With MS-PBEl, we obtain for CaTiMnP2 [I-4m2] a density of states within about 0.2 eV of the Fermi level of 0.525 states/eV per atom, a spin polarisation near the Fermi level of 2.77 % and a largest spin moment on one atom of 2.819 μB.
With r²SCAN+SOC, we obtain for Hf3B2N [P-3m1] (under uniaxial strain of -1.2% in the [0001] direction) a density of states within about 0.2 eV of the Fermi level of 0.249 states/eV per atom.
Calculations on Ni2AgCu2Al5 [C2/m] ((010)-plane biaxial strain: -2.4%) with PBEsol yield a density of states within about 0.2 eV of the Fermi level of 0.270 states/eV per atom and a mean in-plane stress, positive in tension of -6.831 GPa.
Calculations on MoFe3 [Pmmn] with PBEsol yield a density of states within about 0.2 eV of the Fermi level of 1.210 states/eV per atom, a spin polarisation near the Fermi level of -17.83 % and a largest spin moment on one atom of 0.619 μB.
With r²SCAN+D3(BJ), we obtain for SeO2 [P42/mnm] a density of states within about 0.2 eV of the Fermi level of 0.035 states/eV per atom, a shear modulus (Hill average) of 66.18 GPa, a Young's modulus (Hill average) of 176.7 GPa, an energy relative to the P1 structure of 423.1 meV/atom and a Poisson's ratio (Hill average) of 0.335.
Calculations on Y4AlBi5 [I4/m] with r2SCAN yield a density of states within about 0.2 eV of the Fermi level of 0.325 states/eV per atom.
With N12, we obtain for Ir2Ni [P-3m1] ((11-20)-plane biaxial strain: +1.5%) a density of states within about 0.2 eV of the Fermi level of 1.353 states/eV per atom, a mean Fermi velocity of 3.776 10⁵ m/s, an energy relative to the unstrained cell of 10.64 meV/atom and a mean in-plane stress, positive in tension of 8.677 GPa.
With PBEsol, we obtain for W3Si2 [P4/mbm] ((001)-plane biaxial strain: +2%) a density of states within about 0.2 eV of the Fermi level of 0.533 states/eV per atom, an energy relative to the unstrained cell of 10.06 meV/atom and a mean in-plane stress, positive in tension of 5.406 GPa.
With r2SCAN, we obtain for Sr2Au6In [Fm-3m] (at 0.5 gigapascals) (remark: doubtful) a density of states within about 0.2 eV of the Fermi level of 0.224 states/eV per atom.
Calculations on ReCl6 (rhenium hexachloride) [P-31m] ((0001)-plane biaxial strain: -1%) with rev-vdW-DF2 yield a density of states within about 0.2 eV of the Fermi level of 0.657 states/eV per atom, a spin polarisation near the Fermi level of 53.78 %, a largest spin moment on one atom of 0.747 μB, an energy relative to the unstrained cell of 1.144 meV/atom and a mean in-plane stress, positive in tension of -0.472 GPa.
With r2SCAN, we obtain for InTe [Fm-3m] (+2.4% uniaxial strain along [111], other dimensions held) a density of states within about 0.2 eV of the Fermi level of 0.496 states/eV per atom, a mean Fermi velocity of 9.165 10⁵ m/s, an energy relative to the unstrained cell of 3.506 meV/atom and a uniaxial stress, positive in tension of 1.526 GPa.
Calculations on Pt7Pd [Fm-3m] (+2.25% biaxial strain in the (001) plane) with LAK yield a density of states within about 0.2 eV of the Fermi level of 1.815 states/eV per atom.
Calculations on La4Zn2Mg [R-3m] (using the La4Zn2Al cell parameters) with r2SCAN yield a density of states within about 0.2 eV of the Fermi level of 1.062 states/eV per atom.
Calculations on Nb5In2Sn [I4/mmm] with PBEsol yield a density of states within about 0.2 eV of the Fermi level of 0.526 states/eV per atom.
Calculations on HgAsP [C2] with r2SCAN (remark: doubtful: it relaxed to a cell whose proportions differ from the given one's by over 8%) yield a density of states within about 0.2 eV of the Fermi level of 0.236 states/eV per atom.
With r2SCAN, we obtain for WAs2 [C2/m] (+0.8% biaxial strain in the (001) plane) a density of states within about 0.2 eV of the Fermi level of 0.385 states/eV per atom, an energy relative to the unstrained cell of 1.857 meV/atom and a mean in-plane stress, positive in tension of 2.154 GPa.
With PBEsol, we obtain for V5Ir [Cmmm] (at 4 gigapascals) a density of states within about 0.2 eV of the Fermi level of 0.759 states/eV per atom.
With vdW-DF-C09, we obtain for RuAg2Cu3 [P3m1] a density of states within about 0.2 eV of the Fermi level of 0.641 states/eV per atom and a spin polarisation near the Fermi level of 0.62 %.
Calculations on IrCo8 [I4/mmm] (at 12 gigapascals) with r²SCAN-L yield a density of states within about 0.2 eV of the Fermi level of 1.107 states/eV per atom, a spin polarisation near the Fermi level of -56.35 % and a largest spin moment on one atom of 1.675 μB.
With MS0, we obtain for Lu2C [R-3m] a density of states within about 0.2 eV of the Fermi level of 0.600 states/eV per atom and a mean Fermi velocity of 2.034 10⁵ m/s.
Calculations on Pt2B [Pnnm] with mBEEF yield a density of states within about 0.2 eV of the Fermi level of 0.245 states/eV per atom.
With v2-sregTM, we obtain for Mn5Ir4 [I4/mmm] (at 12 gigapascals) (remark: not the ground state) a density of states within about 0.2 eV of the Fermi level of 1.062 states/eV per atom, a spin polarisation near the Fermi level of -0.15 % and a largest spin moment on one atom of 2.101 μB.
With mBEEF, we obtain for BaMn2NP [Cmcm] (at 7.5 gigapascals) (remark: not the ground state) a density of states within about 0.2 eV of the Fermi level of 0.581 states/eV per atom and a spin polarisation near the Fermi level of 5.47 %.
Calculations on Ti2Cu3 [P4/nmm] (+2.25% shear, axes [100] and [001]) with SOGGA yield a density of states within about 0.2 eV of the Fermi level of 0.485 states/eV per atom, a spin polarisation near the Fermi level of -5.52 % and a largest spin moment on one atom of 0.242 μB.
With PBEsol+SOC, we obtain for Li3ScBi2 [P-3m1] (on the lattice of Li3YBi2) a density of states within about 0.2 eV of the Fermi level of 0.223 states/eV per atom.
With MS0, we obtain for CaTaN2 [I41/amd] a density of states within about 0.2 eV of the Fermi level of 0.313 states/eV per atom.
With PBEsol, we obtain for Sc3As2Se [P-3m1] (on the lattice of Sc3As2S) a density of states within about 0.2 eV of the Fermi level of 0.273 states/eV per atom, a shear modulus (Hill average) of 65.60 GPa, a Young's modulus (Hill average) of 163.9 GPa, an elastic constant C11 of 191.9 GPa, an elastic constant C12 of 57.70 GPa and an elastic constant C13 of 78.94 GPa.
With PBEsol, we obtain for Cu8Ge [I4/mmm] (at 10 GPa) a density of states within about 0.2 eV of the Fermi level of 0.280 states/eV per atom.
With PBEsol, we obtain for PtNi2In4 [R-3m] (under uniaxial strain of +3% in the [0001] direction) a density of states within about 0.2 eV of the Fermi level of 0.521 states/eV per atom, an energy relative to the unstrained cell of 1.892 meV/atom and a uniaxial stress, positive in tension of 1.063 GPa.
Calculations on Ag2In5 [C2/m] with HSE06 yield a density of states within about 0.2 eV of the Fermi level of 0.343 states/eV per atom.
With MS-PBEl, we obtain for MgTa2Pt4Zn [R-3m] (using the MgHf2Pt4Zn cell parameters) (remark: doubtful: a control may not isolate what it is meant to, or may not be quite as described) a density of states within about 0.2 eV of the Fermi level of 0.579 states/eV per atom.
With r2SCAN, we obtain for Fe3Co4Si2 [P-3m1] a density of states within about 0.2 eV of the Fermi level of 0.379 states/eV per atom, a spin polarisation near the Fermi level of -8.13 % and a largest spin moment on one atom of 2.954 μB.